DD-r²SCANH predicts that epsilon-VO(PO₄) [Cc] has an excess of the smallest direct bandgap over the fundamental bandgap at the DD-r2SCANH level of 0.03 eV.